Simulation summary

Sc3Rh2Pt intermetallic in No. 123 / HSE06 (remark: doubtful: the k-mesh, or the interpolation on it, may be too coarse) / atomic volume 17 Å³/atom
CdIn4Sb4S in No. 160 / PET-OMat-S (machine-learned potential) / atomic volume 35 Å³/atom
HfFe5 in F-43m / LDA / aggregate compressional wave velocity VP 5.579 km/s / speed of sound (shear waves, polycrystal) 2.961 km/s / θD from the mean sound velocity 430.6 K
C34H42N6NiS4 in No. 2, at 1 GPa / r2SCANh / computed energy gap 1.1 eV
cubic monocalcium silicate perovskite in No. 221, -3% uniaxial strain along [001] / HSE06+BSE / BSE refractive index at 589 nm 1.944; vs experimental value: unstrained CaSiO3 (wollastonite, P-1): refractive index = 1.61 (average index)
magnesium zirconium lead oxide Mg2ZrPbO6 in No. 146 / GGA-PBEsol / formation enthalpy -2.5 eV/atom
VFeGaC in P-3m1 / HISS / net spin moment 0.6 Bohr magnetons per atom
Ru3RhPt2 intermetallic in No. 156 / HSE06 / electronic density of states near the Fermi level (within about 0.2 eV) 0.763 states/eV per atom
MnInAsSe in R3m / LDA (remark: not the ground state) / computed energy gap 0.0 eV
W2Pt2AlCu in P21/m / r²SCAN / electronic density of states near the Fermi level (within about 0.4 eV) 0.502 states/eV per atom
KAg2PCl6 in R3, +1% biaxial strain in the (0001) plane / r2SCAN50 / computed energy gap 6.8 eV
GaAsS4 in No. 82 / r²SCAN / softest optical mode frequency at q = 0 (negative if unstable) 92.09 1/cm